Q: What does WC give for CoRhAl [#156]?
A: The total magnetic moment per atom is 0.34 μ_B/atom.